[r2SCAN molecular dynamics] reconstructed amorphous SiO₂ with F, one impact of a neutral 25 eV F atom, incidence along the surface normal, lateral distance 0.56 Å to the F atom 1.4 Å below the top and 0.92 Å to the Si atom 2.3 Å below the top, slab temperature 0 K, at peak projectile force (remark: the slab is thin for this impact; one trajectory, not a mean; a learned potential made the glass): projectile depth d below the host's uppermost atom (d < 0 above it) = 0.55 Å
[r2SCAN molecular dynamics] F-terminated Si(100)-(2×1) (one F per dimer atom), one impact of a neutral 50 eV Ar atom, impact at θi = 75°, aimed 0.63 Å off F lying 1.5 Å above the top and 1.83 Å off F lying 1.5 Å above the top, slab held at 0 K, depths counted downward from the highest host atom, negative above it (remark: one trajectory, not a mean): projectile depth after 142.5 fs = -5.62 Å